First-principles data

At the r2SCAN level, C3Fe17Y2 (R-3m, rhombohedral) (remark: doubtful: it includes the strain energy of another functional's geometry) shows a formation energy of -0.03 eV/atom.
Experimentally, NV2 (P-31m) has a formation enthalpy of -264.5 kJ/mol (298 K). According to PBE, hexagonal NV2 has a formation energy of -1.14 eV/atom.
According to r2SCAN, Cu5In3O4 (C2/m, monoclinic) has a formation energy of -0.47 eV/atom.
At the r2SCAN level, MgCu4Sn (F-43m) (remark: doubtful: it includes the strain energy of another functional's geometry) shows a formation energy of -0.11 eV/atom.